First-principles data

bare Si0.5Ge0.5(100), with buckled dimers (p(2×2)), Cl atom (bonded to Si, and to Si of the surface) of intact adsorbed SiMe3Cl, coverage 0.82 per nm² by HSE06 ΔSCF on r²SCAN+rVV10 geometries (remark: not checked against measurements; one random arrangement of the alloy; at best metastable, as a reacted form is lower) → core-level Cl 2p3/2 binding-energy shift (relative to Cl bonded to Si in gaseous SiMe3Cl) -0.12 eV
surface-hydroxylated m-HfO₂(1̄11) (2.3 OH_t and 2.3 OH_br per nm²), Cl atom (in Cl2P; bonded to P) of reacted PCl3 (split into Cl2P (on Hf and O) and Cl (on Hf)), adsorbed at a surface density of 0.76 × 10¹⁴ per cm² by PBEsol ΔSCF on r²SCAN+rVV10 geometries (remark: not checked against measurements; other products may be lower) → core-level Cl 2p3/2 binding-energy shift (relative to Cl bonded to P in gaseous PCl3) -2.07 eV
hydroxylated (111)-oriented slab of bixbyite Y₂O₃ with 3.1 bridged OH groups per nm², Cl atom (in ClMoO2; bonded to Mo, and to Y of the surface) of reacted MoO2Cl2 (split into ClMoO2 (on O and Y) and Cl (on Y)), adsorbed at a surface density of 0.52 × 10¹⁴ per cm² by HSE06 ΔSCF on r²SCAN+rVV10 geometries (remark: not checked against measurements; other products may be lower) → core-level Cl 2p3/2 binding-energy shift (relative to Cl bonded to Mo in gaseous MoO2Cl2) -3.92 eV
Si(100)(2×1) with 0.5 ML OH and 0.5 ML H paired on each dimer, with OH confined to one side of the row, Cl atom (bonded to Sn; Cl-Sn 2.34 Å) of intact adsorbed SnCl4, adsorbed at a surface density of 0.85 × 10¹⁴ per cm² by r²SCAN ΔSCF on r²SCAN+rVV10 geometries (remark: not checked against measurements; the surface is metastable, as it has a lower form; at best metastable, as a reacted form is lower; less sure, as electrons probably drifted into a level that the hole pulls down) → core-level Cl 2p3/2 binding-energy shift (relative to Cl bonded to Sn in gaseous SnCl4) -2.90 eV, final-state (screening) part of the Cl 2p3/2 shift (relative to Cl bonded to Sn in gaseous SnCl4) -1.41 eV